- Cu$_{4}$YLa$_{3}$ (space group P4/mmm, #123): DFT-r2SCAN shortest Y–Cu bond length 2.98 Å, shortest La–Cu bond length 3.14 Å
- Sr$_{3}$Li$_{4}$As$_{2}$P$_{2}$ (space group Immm, #71): DFT-r2SCAN cell volume per atom 20.8 Å³/atom
- ordered Sc$_{2}$AgIn$_{0.5}$Ga$_{0.5}$ (space group R$\bar{3}$m, #166): DFT-r2SCAN cell volume per atom 20.3 Å³/atom
- vanadium(IV) telluride (space group R3m, #160): r2SCAN+rVV10 shortest V–Te bond length 2.71 Å
- PaSiO$_{4}$F (space group C2/m, #12): r2SCAN shifted to the HSE06 gap n$_{∞}$ 1.81, high-frequency dielectric constant ε$_{∞}$ 3.28, real refractive index (589 nm) 1.85, long-wavelength birefringence 0.015, birefringence Δn at 589 nm 0.018, constringence 32
- disodium hexafluorotitanate (space group P321, #150): DFT-r2SCAN Ti 3d electron count per atom (filled states) 1.7, centre of gravity of the occupied Ti 3d states with respect to the top of the valence band -2.37 eV, F 2p electron count per atom (filled states) 5.6, centre of gravity of the occupied F 2p states with respect to the top of the valence band -1.15 eV
- FeTaP$_{2}$ (space group Pnma, #62): DFT-r2SCAN Ta 5d PDOS at E$_{F}$ (states/eV/Ta atom) 0.45, Fe 3d PDOS at E$_{F}$ (states/eV/Fe atom) 0.85, P 3p PDOS at E$_{F}$ (states/eV/P atom) 0.11
- LaNiPtAl2 (space group P4/nmm): DFT-r2SCAN E$_{f}$ -0.89 eV per atom
- LaRh6SiSb3 (space group P-6m2), 121Sb Mössbauer spectrum: DFT-r2SCAN isomer shift (IS) at the Sb site relative to InSb 1.79 mm/s, Sb quadrupole coupling constant -4.84 mm/s, EFG tensor eigenvalue V$_{zz}$ for Sb 11.1 ×10²¹ V/m², quadrupole asymmetry parameter for antimony 0.42
- ScAsO$_{4}$·H$_{2}$O (space group P$\bar{1}$, #2): DFT-r2SCAN electron effective mass m$_{n}$* (density of states) 2.4 m_e, CB effective density of states at 300 K 9.4e+19 cm⁻³, CB1–CB2 separation 0.31 eV, valence-band hole effective mass 7.3 m_e, m*$_{DOS}$,h 12 m_e, valence band effective density of states N$_{v}$ at 300 K 1e+21 cm⁻³
- SrLa2Rh9 (space group R-3m): DFT-r2SCAN EFG tensor eigenvalue V$_{zz}$ for Sr 6.73 ×10²¹ V/m², quadrupole asymmetry parameter for strontium 0.00, magnitude of the Sr quadrupole coupling constant 49.7 MHz, position of the highest-frequency peak in the strontium NQR spectrum 8.28 MHz, EFG tensor eigenvalue V$_{zz}$ for La 1.57 ×10²¹ V/m², quadrupole asymmetry parameter for lanthanum 0.00
- In$_{3}$PtBa (space group I4mm, #107): DFT-r2SCAN Ba 5d PDOS at E$_{F}$ (states/eV/Ba atom) 0.54, Pt 5d PDOS at E$_{F}$ (states/eV/Pt atom) 0.29, In 5s PDOS at E$_{F}$ (states/eV/In atom) 0.061, In 5p PDOS at E$_{F}$ (states/eV/In atom) 0.43